Calculated properties

formula & space group & system & theory & remark & result & lab value \\
\hline
Ta2TiWC3 & R3m & - & HISS+SOC & - & calculated band gap 0.00 eV & - \\
GeLu$_{2}$MgO$_{6}$ & #146 & -2.4% biaxial strain in the (0001) plane & SevenNet-0 (machine-learned potential) & - & energy relative to the unstrained cell 14.71 meV/atom; mean in-plane stress, positive in tension -8.678 GPa & - \\
delafossite AlCuO$_{2}$ & #166 & - & PBEsol & - & lowest optical phonon at the zone centre (negative if imaginary) 152.2 cm⁻¹; mean lattice thermal conductivity at 300 K 61.15 W/(m K); lattice thermal conductivity across the c axis at 300 K 55.36 W/(m K); lattice thermal conductivity along the c axis at 300 K 72.74 W/(m K); mean lattice thermal conductivity at 300 K with a single isotope of each element 62.02 W/(m K) & thermal conductivity 3.5 W/(m K) (delafossite, 298 K, bulk material), thermal conductivity 3.5 W/(m K) (delafossite, 298 K) \\
Ag2In2SeS3 & Pm & - & PBEsol & - & formation energy -0.36 eV/atom & - \\
F$_{4}$La$_{2}$S$_{2}$Sr & #139 & -1% biaxial strain in the (001) plane & r2SCAN & without LO-TO splitting & highest zone-center phonon 384 cm-1 & - \\
ordered Sn$_{0.5}$Ge$_{0.5}$S$_{0.75}$Se$_{0.25}$ & #8 & - & r2SCAN & doubtful: it relaxed to a cell whose proportions differ from the given one's by over 8% & bulk modulus 31 GPa & - \\
AgNaS & #187 & - & PBEsol & - & elastic constant C33 41.55 GPa; elastic constant C44 6.50 GPa; Poisson's ratio (Hill average) 0.396; longitudinal speed of sound in a polycrystal 3.570 km/s; transverse speed of sound in a polycrystal 1.480 km/s; elastic Debye temperature 181.3 K & - \\
Br$_{6}$Na$_{2}$Th & #162 & - & rVV10 & - & volume 32.8 Å³/atom & - \\
AlB2-type B$_{2}$Mg & - & - & r2SCAN & - & lattice constant a 3.071 Å; lattice constant c 3.505 Å; density 2.665 g/cm³; mean distance to the nearest neighbour 2.013 Å; mean distance from Mg to its 12 nearest neighbours 2.493 Å & a = 3.086, c = 3.524 Å (hexagonal), density 2.57 g/cm³ (hexagonal, 298 K) \\
YTlTe2 & C2/m & - & PBEsol & - & lattice constant a 7.548 Å; lattice constant b 4.364 Å; lattice constant c 8.391 Å; density 6.910 g/cm³; mean distance to the nearest neighbour 3.143 Å; mean distance from Te to its 6 nearest neighbours 3.222 Å & YTlTe2 (monoclinic): density 6.7 g/cm³ (X-ray density) \\
zhangpeishanite (BaClF) & - & +1.2% shear strain between [001] and [110] & r2SCAN & - & lowest optical phonon at the zone centre (negative if imaginary) 81.83 cm⁻¹; mean electronic relative permittivity 2.815; long-wavelength refractive index (mean over directions) 1.678 & unstrained BaClF (tetragonal, P4/nmm): refractive index 1.64 (at 589 nm) \\
Al$_{2}$PbPtSr & #107 & - & MACE-MPA-0 (machine-learned potential) & - & shear modulus (Hill average) 16.97 GPa; Young's modulus (Hill average) 45.94 GPa; elastic constant C11 78.87 GPa; elastic constant C12 24.71 GPa; elastic constant C13 50.38 GPa; elastic constant C33 65.97 GPa & - \\